Simulation summary

r2SCAN ΔSCF predicts that Sn on Al's site in wurtzite AlN (space group P63mc) (charge +1, atom: Al with 4 N at 1.87 to 1.91 Å, 3.1 Å from the defect) (remark: such values missed their lab check, which had only other elements) has an Al 2p core-electron binding energy shift (ΔCEBE) relative to the pristine lattice of 0.51 eV, an initial-state term of ΔEB(Al 2p) (defective minus perfect crystal) of 0.52 eV and a core-hole screening component of the aluminum 2p XPS chemical shift vs. the defect-free crystal of -0.01 eV. r2SCAN ΔSCF gives La on Al's site in α-Al2O3 (space group R-3c) (charge 0, atom: Al with 6 O at 1.89 to 1.94 Å, 3.1 Å from the defect) (remark: such values missed their lab check, which had only other elements) an Al 2p core-electron binding energy shift (ΔCEBE) relative to the pristine lattice of -0.25 eV, an initial-state term of ΔEB(Al 2p) (defective minus perfect crystal) of -0.23 eV and a core-hole screening component of the aluminum 2p XPS chemical shift vs. the defect-free crystal of -0.02 eV. PBEsol ΔSCF on HSE06 geometries predicts that an Al atom (bonded to 4 O at 1.75 to 1.77 Å; 2.1 Å into the amorphous Al2O3 from the interface) in a stack of bilayer of a-HfO₂ on top of a-Al₂O₃ (remark: atoms' shifts narrowly missed their lab check; one small model of the interface; the frozen core made Al's shifts 12% off in test molecules) has a ΔEB(Al 2p) referenced to the average line position inside the a-Al₂O₃ layer of -0.29 eV, an initial-state Al 2p core-level shift with respect to the average line position inside the a-Al₂O₃ of -0.23 eV and a core-hole screening contribution to the Al 2p shift with respect to the average line in the interior of the amorphous Al₂O₃ of -0.06 eV. PBEsol ΔSCF on r2SCAN geometries predicts that an Al atom (bonded to 8 Ti at 2.85 to 3.13 Å and 1 Hf at 3.30 Å; 1.7 Å from the defect's centre; in the electrode's outer plane) at an O vacancy (1.8 Å into the amorphous HfO2 from the electrode's outer plane) in a stack of amorphous HfO2 between Ti3AlC(001) electrodes (remark: atoms' shifts narrowly missed their lab check; one small model of the interface; the stack's own moments are left out; the frozen core made Al's shifts 12% off in test molecules) has a XPS binding-energy shift of Al 2p from the same atom's defect-free value of -0.34 eV, an Al 2p binding-energy shift excluding final-state screening, vs. the same atom with no defect of -0.14 eV and a final-state component of the Al 2p CLS vs. the same atom in the defect-free cell of -0.20 eV. HSE06 ΔSCF gives an Al atom (bonded to 5 O at 1.81 to 2.02 Å; 4.7 Å into the amorphous Al2O3 from the interface) in a stack of bilayer of a-Al₂O₃ on top of a-InGaZnO₄ (remark: atoms' shifts narrowly missed their lab check; one small model of the interface; the frozen core made Al's shifts 12% off in test molecules) a ΔEB(Al 2p) referenced to the average line position inside the a-Al₂O₃ layer of 0.44 eV. LAK ΔSCF on r2SCAN geometries predicts that an Al atom (bonded to 3 O at 1.79 to 1.93 Å and 2 W at 2.62 to 2.73 Å; 2.1 Å into the amorphous Al2O3 from the electrode's outer plane) in a stack of amorphous Al₂O₃ layer between (110)-oriented tungsten electrodes with an additional 6.2 oxygen atoms per square nanometre (remark: atoms' shifts narrowly missed their lab check; one small model of the interface; the stack has a lower, rebuilt form; the shift's zero is unsure by a few tenths of an eV; the frozen core made Al's shifts 12% off in test molecules) has a ΔBE(Al 2p) vs. the mean in amorphous Al₂O₃ at 3–5.5 Å from the metal of -1.69 eV. r2SCAN ΔSCF on HSE06 geometries gives an Al atom (bonded to 3 O at 1.79 to 1.86 Å and 1 Al at 2.69 Å; 1.6 Å from the defect's centre; 5.4 Å into the amorphous Al2O3 from the interface) at an O vacancy (charge 0; 5.8 Å into the amorphous Al2O3 from the interface) in a stack of Al₂O₃ on In₀.₅Ga₀.₅As(001) (cation-term.) (remark: atoms' shifts narrowly missed their lab check; one small model of the interface; the alloy is an ordered stand-in; the frozen core made Al's shifts 12% off in test molecules) a XPS binding-energy shift of Al 2p from the same atom's defect-free value of -0.90 eV. HSE06 ΔSCF predicts that an Al atom (bonded to 4 O at 1.70 to 1.78 Å; 4.8 Å into the amorphous Al2O3 from the interface at the N face (000-1) of GaN) in a stack of (0001) GaN capped with Al₂O₃ (remark: atoms' shifts narrowly missed their lab check; one small model of the interface; the glass has partly ordered; the frozen core made Al's shifts 12% off in test molecules) has a ΔEB(Al 2p) referenced to the average line position inside the a-Al₂O₃ layer of -0.59 eV.